First-principles data

LaY4Au (P4/mmm) by SevenNet-0 (machine-learned potential) -> B0 46 GPa
NbV3C4 (Pm-3m, #221) by PBEsol -> B0 320 GPa
ZnCd3Se2Te2 (Cmm2, #35) by PBEsol -> B0 49 GPa
YAlB (Cmcm, #63) by PBEsol -> B0 88 GPa
V3Cu2 (I4/mmm) by SevenNet-0 (machine-learned potential) -> B0 228 GPa
ScLaO3 (C2/c) by MACE-MPA-0 (machine-learned potential) -> B0 140 GPa
Ta2Nb3CN4 (P-6m2) by PET-OMat-S (machine-learned potential) -> B0 313 GPa
half-Heusler MgPtSb (F-43m) by r2SCAN -> B0 106 GPa
Pb2CdO2ICl (Cm, #8) by rVV10 -> B0 31 GPa
CaMg2P2 (P-3m1, #164) by PET-OMat-S (machine-learned potential) -> B0 57 GPa
YAu2 (I4/mmm, #139), on the lattice of HfAu2 by PBEsol -> B0 205 GPa
CaCu2SiO4 (I-42m) by PBEsol+U+D4 (remark: doubtful: it relaxed to a cell whose proportions differ from the given one's by over 8%) -> B0 110 GPa
Cu2HgSnS2Se2 (C2, #5) by SevenNet-l3i5 (machine-learned potential) -> B0 58 GPa
FrRbAg2TeSe (C2/m, #12) by PET-MAD-S 1.6+D3(BJ) (machine-learned potential) -> B0 28 GPa
MgCuGaSe3 (Cm, #8) by PBEsol -> B0 61 GPa
NaBiTe2 (R3m, #160) by PBEsol -> B0 30 GPa
Fe2Ni3Ag (P4/mmm) by r2SCAN (remark: doubtful: it relaxed to a cell whose proportions differ from the given one's by over 8%) -> B0 161 GPa
Ba2Li (I4/mcm, #140) by PET-MAD-S 1.6 (machine-learned potential) -> B0 9 GPa
Zn7S4TeSe2 (Cm, #8) by PBEsol -> B0 69 GPa
Ta2Cr (P4/nmm, #129) by HSE06 -> B0 214 GPa
Li3ScAs2 (P-3m1, #164) by PET-OMat-S (machine-learned potential) -> B0 56 GPa
ZrTa2Nb3 (P4/mmm, #123) by PBEsol -> B0 162 GPa
Hf5Zn (P-62m, #189) by PET-OMAD-S (machine-learned potential) -> B0 98 GPa
Zn6SSe5 (P3m1) by Stillinger-Weber (force field) -> B0 69 GPa
Co2Ge2Si (P-3m1, #164) by PBEsol -> B0 167 GPa
AgAlTe2 (P-4m2) by SG4 -> B0 50 GPa
ScInS2 (P63/mmc, #194) by PBEsol -> B0 54 GPa
CrAl4 (Im-3m, #229) by vdW-DF3-opt1 -> B0 91 GPa
InGaTe (P3m1, #156) by HSE06 -> B0 26 GPa
TiWPtAl3 (Amm2, #38) by PET-MAD-S 1.6 (machine-learned potential) -> B0 159 GPa
LaGeTaO6 (P-31c, #163) by MACE-MPA-0 (machine-learned potential) -> B0 136 GPa
CsAgTe (P63/mmc, #194) by SevenNet-0 (machine-learned potential) -> B0 17 GPa